Task: estimate the GGA-PBEsol result for L12 Ir$_{3}$V (9 GPa).
Answer: min. optical phonon freq. at Γ (imag. as negative) 132.0 1/cm

Q: What does SevenNet-l3i5 (machine-learned potential) give for BaLaZn2Si2 (P-3m1) (-2% biaxial strain in the (0001) plane)?
A: The V/N is 24 A^3/atom.

Q: What does optB88-vdW give for Sr$_{4}$N$_{2}$HI (R$\bar{3}$m, No. 166) (remark: without LO-TO splitting)?
A: The maximum zone-center phonon frequency (no LO-TO splitting) is 750 1/cm.

Q: What does r²SCAN give for Sc2TaAsO8 (Cmmm)?
A: The orientationally averaged effective hole mass (harmonic average) is 2.131 m_e.

Q: What does HSE give for Ca8LiPd3 (P422)?
A: The computed energy band gap is 0.0 eV.

Q: What does r²SCAN give for MgHg$_{3}$S$_{4}$ (P$\bar{4}$3m, No. 215)?
A: The orientationally averaged effective hole mass (harmonic average) is 0.267 m_e.

Q: What does vdW-DF2 give for Ag2Al (Cmmm) (remark: without LO-TO splitting)?
A: The maximum zone-center phonon frequency (no LO-TO splitting) is 177 1/cm.

Q: What does r²SCAN give for Sr$_{2}$OBr$_{2}$ (Ibam, No. 72)?
A: The CBM effective mass is 0.35 m_e.

Q: What does HSE give for MgBa$_{4}$Te$_{5}$ (I4/mmm, No. 139) (remark: without LO-TO splitting)?
A: The maximum zone-center phonon frequency (no LO-TO splitting) is 192 1/cm.

Task: estimate the HISS+SOC result for GaY$_{4}$PS$_{2}$ (P2/m, No. 10).
Answer: computed energy band gap 0.0 eV

Q: What does GGA-PBEsol give for Cu$_{4}$RhNb (F$\bar{4}$3m, No. 216) (9 GPa) (remark: without LO-TO splitting)?
A: The maximum zone-center phonon frequency (no LO-TO splitting) is 425 1/cm.

Task: estimate the HSEsol+SOC result for Rh$_{4}$ZrHfMg$_{2}$ (P4/mmm, No. 123).
Answer: DOS within ~0.2 eV of E$_{F}$ 0.162 states/eV per atom